Formula & Space group & System & Functional & Isotropic HFCC for ¹³C [MHz] & Anisotropic ¹³C HFC A$_{aniso}$ (A∥ = A$_{iso}$ + 2A_aniso) [MHz] & net spin within the atom's Voronoi cell [electrons] \\
\hline
4H-silicon carbide & P6$_{3}$mc & interstitial titanium (Ti$_{i}$), 4H polytype, charge +2, spin 1, about C3v symmetry, nucleus: C with 4 Si at 1.85 to 1.89 Å, 3.96 Å from the atom with the most spin, mean of 3 alike & PBEsol on HSE06 geometries & 8.90 & 0.70 & 0.012 \\